{"compound": "ordered Zn0.25Cd0.75S", "space_group": "P-43m, cubic", "method": "PET-OMAD-S (machine-learned potential)", "VRH shear modulus G [GPa]": 21.18, "E_Hill [GPa]": 57.20, "highest Γ-point phonon frequency of the simulation cell [cm⁻¹]": 295.3, "energy relative to the composition-weighted average of ZnS and CdS in their F-43m forms [meV/atom]": 9.179, "Poisson's ratio (Voigt–Reuss–Hill average)": 0.350, "isotropic aggregate VP [km s⁻¹]": 4.404}
{"compound": "ordered MoSb0.5P0.5", "space_group": "P-6m2, hexagonal", "method": "PET-MAD-S 1.6 (machine-learned potential)", "VRH shear modulus G [GPa]": 106.5, "E_Hill [GPa]": 263.9, "elastic stiffness coefficient c11 [GPa]": 255.6, "elastic stiffness coefficient c12 [GPa]": 74.38, "elastic stiffness coefficient c13 [GPa]": 133.6, "elastic stiffness coefficient c33 [GPa]": 381.6}
{"compound": "GeSi3", "space_group": "P3m1", "method": "PET-OMAD-S (machine-learned potential)", "VRH shear modulus G [GPa]": 48.32, "E_Hill [GPa]": 121.4, "elastic stiffness coefficient c11 [GPa]": 150.7, "elastic stiffness coefficient c12 [GPa]": 55.41, "elastic stiffness coefficient c13 [GPa]": 38.24, "elastic stiffness coefficient c33 [GPa]": 181.4}
{"compound": "HfSiSe", "space_group": "P4/nmm", "method": "PET-OMAD-S (machine-learned potential)", "VRH shear modulus G [GPa]": 74.97, "E_Hill [GPa]": 184.8, "elastic stiffness coefficient c11 [GPa]": 212.3, "elastic stiffness coefficient c12 [GPa]": 84.12, "elastic stiffness coefficient c13 [GPa]": 77.95, "elastic stiffness coefficient c33 [GPa]": 148.2}
{"compound": "ordered CsI0.5Br0.5", "space_group": "P4/mmm, tetragonal", "method": "PBEsol", "VRH shear modulus G [GPa]": 8.52, "E_Hill [GPa]": 21.25, "highest Γ-point phonon frequency of the simulation cell [cm⁻¹]": 83.58, "energy relative to the composition-weighted average of CsBr and CsI in their Pm-3m forms [meV/atom]": 15.23, "Poisson's ratio (Voigt–Reuss–Hill average)": 0.247, "isotropic aggregate VP [km s⁻¹]": 2.342}
{"compound": "ordered Ga0.25Al0.75N", "space_group": "P-4m2, tetragonal", "system": "+1% [001] uniaxial strain", "method": "PBEsol", "VRH shear modulus G [GPa]": 115.4, "E_Hill [GPa]": 289.3, "elastic stiffness coefficient c11 [GPa]": 392.9, "elastic stiffness coefficient c12 [GPa]": 42.87, "elastic stiffness coefficient c13 [GPa]": 150.6}
{"compound": "rock-salt MgSe", "space_group": "Fm-3m", "system": "at 3 GPa", "method": "PBEsol", "VRH shear modulus G [GPa]": 49.75, "E_Hill [GPa]": 122.8, "elastic stiffness coefficient c11 [GPa]": 154.2, "elastic stiffness coefficient c12 [GPa]": 38.55, "elastic stiffness coefficient c44 [GPa]": 45.00}
{"compound": "CHfN2Ti2", "space_group": "P-3m1, trigonal", "method": "PET-OMat-S (machine-learned potential)", "VRH shear modulus G [GPa]": 164.8, "E_Hill [GPa]": 404.4, "elastic stiffness coefficient c11 [GPa]": 464.1, "elastic stiffness coefficient c12 [GPa]": 137.6, "elastic stiffness coefficient c13 [GPa]": 142.8, "elastic stiffness coefficient c33 [GPa]": 448.9}
{"compound": "ordered ZnS0.5Te0.5", "space_group": "R3m, rhombohedral", "method": "PET-OMAD-S (machine-learned potential)", "VRH shear modulus G [GPa]": 25.29, "E_Hill [GPa]": 66.26, "elastic stiffness coefficient c11 [GPa]": 100.1, "elastic stiffness coefficient c12 [GPa]": 38.35, "elastic stiffness coefficient c13 [GPa]": 34.51, "elastic stiffness coefficient c33 [GPa]": 107.8}
{"compound": "MoSb", "space_group": "P-6m2, hexagonal", "method": "PET-OMAD-S (machine-learned potential)", "VRH shear modulus G [GPa]": 73.75, "E_Hill [GPa]": 189.9, "elastic stiffness coefficient c11 [GPa]": 191.9, "elastic stiffness coefficient c12 [GPa]": 88.31, "elastic stiffness coefficient c13 [GPa]": 147.6, "elastic stiffness coefficient c33 [GPa]": 276.5}
{"compound": "γ-BrCu", "space_group": "F-43m, cubic", "experimental value": "C11 43.5 GPa, C12 34.9 GPa, C44 14.7 GPa", "method": "PBEsol", "VRH shear modulus G [GPa]": 12.29, "E_Hill [GPa]": 34.29, "elastic stiffness coefficient c11 [GPa]": 63.06, "elastic stiffness coefficient c12 [GPa]": 49.85, "elastic stiffness coefficient c44 [GPa]": 18.62, "Poisson's ratio (Voigt–Reuss–Hill average)": 0.395}
{"compound": "Al2AsInSb2", "space_group": "I-4m2, tetragonal", "method": "PET-OMAD-S+D3(BJ) (machine-learned potential)", "VRH shear modulus G [GPa]": 23.19, "E_Hill [GPa]": 61.24, "elastic stiffness coefficient c11 [GPa]": 94.29, "elastic stiffness coefficient c12 [GPa]": 29.84, "elastic stiffness coefficient c13 [GPa]": 46.97, "elastic stiffness coefficient c33 [GPa]": 76.03}
{"compound": "α-Al", "experimental value": "shear modulus 25 GPa, Young's modulus 69 GPa (293 K), C11 106.8 GPa (fcc, single crystal), C12 62 GPa (fcc, single crystal, 298 K), C44 28.4 GPa (fcc, single crystal, 298 K)", "method": "PET-OMAD-S (machine-learned potential)", "VRH shear modulus G [GPa]": 37.25, "E_Hill [GPa]": 96.99, "elastic stiffness coefficient c11 [GPa]": 122.0, "elastic stiffness coefficient c12 [GPa]": 61.32, "elastic stiffness coefficient c44 [GPa]": 42.71, "highest Γ-point phonon frequency of the simulation cell [cm⁻¹]": 324.1}
{"compound": "ordered Sn0.5Ge0.5O2", "space_group": "I4_1md, tetragonal", "method": "PET-OMAD-S (machine-learned potential)", "VRH shear modulus G [GPa]": 92.70, "E_Hill [GPa]": 240.6, "highest Γ-point phonon frequency of the simulation cell [cm⁻¹]": 792.5, "energy relative to the composition-weighted average of SnO2 and GeO2 in their P42/mnm forms [meV/atom]": 43.15, "Poisson's ratio (Voigt–Reuss–Hill average)": 0.298, "isotropic aggregate VP [km s⁻¹]": 7.017}
{"compound": "PtAs2", "space_group": "Pa-3", "method": "PET-OMAD-S (machine-learned potential)", "VRH shear modulus G [GPa]": 76.95, "E_Hill [GPa]": 195.7, "elastic stiffness coefficient c11 [GPa]": 274.5, "elastic stiffness coefficient c12 [GPa]": 76.67, "elastic stiffness coefficient c44 [GPa]": 65.00, "Poisson's ratio (Voigt–Reuss–Hill average)": 0.271}
{"compound": "C2SiTa", "space_group": "P3m1, trigonal", "method": "PET-MAD-S 1.6 (machine-learned potential)", "VRH shear modulus G [GPa]": 110.5, "E_Hill [GPa]": 281.7, "elastic stiffness coefficient c11 [GPa]": 366.5, "elastic stiffness coefficient c12 [GPa]": 92.45, "elastic stiffness coefficient c13 [GPa]": 137.8, "elastic stiffness coefficient c33 [GPa]": 421.4}